Calculated properties

formula	case	method	remark	isotropic ¹⁷⁷Hf hyperfine coupling a [MHz]	axial ¹⁷⁷Hf hyperfine coupling b (A∥ = a + 2b) [MHz]
monoclinic HfO2	zirconium on the hafnium site neighboring carbon on the oxygen site, charge +1, spin 1/2, on the O site with 3 Hf at a mean 2.08 Å, about C1 symmetry, nucleus: Hf with 7 O at 2.05 to 2.24 Å, 2.99 Å from the atom with the most spin	HSE06 hybrid DFT	the isotropic part lacks core polarization	7.38	0.98